Q: What does r²SCAN give for C on Si's site next to interstitial Cl in diamond cubic Si (space group Fd-3m) (net spin 1 μB at charge 0 and 0 μB at charge -1, in a metastable form at charge 0) (remark: it has rearranged away from the named sites)?
A: The mass-weighted lattice relaxation ΔQ between the 0 and -1 charge states is 2.88 amu^½ Å and the maximum ionic displacement between the 0 and -1 charge states is 0.43 Å.